- LiNbO3-type ZnGeO3 (space group R3c): v2-sregTM calculated band gap 1.9 eV